First-principles data

According to DFT (r2SCAN), an O atom (bonded to 3 In and 1 Zn; 3.20 Å from the defect) at an O vacancy holding two H (charge 0; as two H on metals; the missing O was bonded to 1 In, 1 Ga and 1 Zn; nearest metals Zn at 2.6 Å, In at 2.6 Å, Ga at 2.7 Å, Zn at 2.9 Å and Zn at 3.2 Å) in reduced-density amorphous InGaZnO$_{4}$ (ρ = 5.53 g cm⁻³) (remark: such values missed their lab check; a learned potential made the glass) has a ¹⁷O C_Q of -2.06 MHz and a η (EFG) of 0.84.

According to DFT (r2SCAN), an O atom (bonded to 1 In, 1 Ga and 2 Zn; to 1 In, 1 Ga and 1 Zn without the defect; 2.77 Å from the defect) at an O vacancy holding two H (charge +2; as one H on metal and a hydroxyl; the missing O was bonded to 1 In, 1 Ga and 2 Zn; nearest metals Zn at 1.7 Å, Ga at 2.0 Å, Zn at 2.1 Å, In at 3.0 Å and Ga at 3.4 Å) in amorphous In-Ga-Zn-O (In:Ga:Zn = 3:1:2) (remark: such values missed their lab check; a learned potential made the glass; includes a lasting rearrangement of the glass) has a ¹⁷O C_Q of -2.45 MHz and a η (EFG) of 0.55.

At the DFT (r2SCAN) level, an O atom (bonded to 2 In and 1 Ga; 3.82 Å from the defect) at an O vacancy holding one H (charge +1; as H on metal; the missing O was bonded to 1 In and 2 Ga; nearest metals Ga at 2.1 Å, In at 2.3 Å, Ga at 2.7 Å, Ga at 3.3 Å and In at 3.5 Å) in amorphous InGaO_x (In/Ga = 3/1) (remark: such values missed their lab check; a learned potential made the glass) shows a ¹⁷O C_Q of 5.77 MHz and a η (EFG) of 0.22.

At the DFT (r2SCAN) level, an O atom (bonded to 4 In; 3.50 Å from the defect) at interstitial H (charge +1; as a hydroxyl; nearest metals In at 2.7 Å, In at 2.7 Å, In at 2.7 Å, In at 2.8 Å and In at 2.9 Å) in amorphous In$_{2}$O$_{3}$ (remark: such values missed their lab check; a learned potential made the glass) shows a ¹⁷O C_Q of 3.72 MHz and a η (EFG) of 0.86.

At the LAK on r2SCAN geometries level, an O atom (bonded to 1 In, 2 Ga and 1 Zn at 1.93 to 2.43 Å) in amorphous In-Ga-Zn-O (In:Ga:Zn = 2:2:1) (quenched sample no. 5, free of defects) (remark: such values missed their lab check; a learned potential made the glass) shows a ¹⁷O C_Q of 2.81 MHz.

At the HSE06 on r2SCAN geometries level, an O atom (bonded to 3 Ga at 1.84 to 1.96 Å) (the lower in coupling of 2 such) in amorphous GaZnO_x (Ga/Zn = 5/1) (quenched sample no. 2, free of defects) (remark: such values missed their lab check; a learned potential made the glass) shows a ¹⁷O C_Q of 4.79 MHz.

According to DFT (r2SCAN), an O atom (bonded to 1 In, 1 Ga and 1 Zn; 3.36 Å from the defect) at an O vacancy holding one H (charge +1; as H on metal; the missing O was bonded to 2 In and 2 Zn; nearest metals In at 2.0 Å, Zn at 2.2 Å, In at 2.3 Å, Zn at 2.6 Å and In at 3.4 Å) in amorphous In-Ga-Zn oxide (In:Ga:Zn = 4:2:3) (remark: such values missed their lab check; a learned potential made the glass) has a ¹⁷O C_Q of 4.18 MHz and a η (EFG) of 0.33.

At the LAK on r2SCAN geometries level, an O atom (bonded to 1 In and 2 Ga at 1.81 to 2.17 Å) in amorphous InGaO_x (In/Ga = 1/2) (quenched sample no. 2, free of defects) (remark: such values missed their lab check; a learned potential made the glass) shows a ¹⁷O C_Q of 5.39 MHz.